Simulation summary

When orthorhombic GdScWO<sub>6</sub> (space group Pna2<sub>1</sub>, no. 33) is calculated with PBE0, the mean atomic volume is 12.3 Å^3/atom.